First-principles data

MnCu4Sn [F-43m, No. 216], double counting: fixed, bands: r2scan, kelvin: 600
functional: r2SCAN+DMFT at 600 K with a fixed double counting
magnetic ions' share of the states at the poorer edge of the gap by DMFT, taken as 0 if there is no gap or a wide band sets it: 0.00 %
mean lasting moment of the Mn atoms by DMFT: 3.78 μB

Ni4Pd4Cu [I4/mmm]
functional: PBEsol
bulk modulus: 207 GPa

Na2FeO3 [Cc, No. 9]
functional: r2SCAN+U
density: 3.60 g/cm³
energy above competing phases: 22 meV/atom

NaSrCd2GeBi [P21/m, No. 11]
functional: r2SCAN with spin-orbit coupling
inversion energy by r2SCAN (negative if inverted): -0.46 eV

HfGe2N4 [R-3m, No. 166]
functional: r2SCAN
volume: 12 Å³ per atom

V15WFe32Al16 [Im-3m]
functional: r2SCAN
density: 7.23 g/cm³
energy above competing phases: 10 meV/atom
cohesive energy: 4.70 eV/atom
states at Fermi level: 0.09 per eV per atom

CaIrO4 [C2/c, No. 15]
functional: r2SCAN
bulk modulus: 117 GPa

Ti15FeC16 [Im-3m]
functional: r2SCAN
shear modulus: 191 GPa
Young's modulus: 460 GPa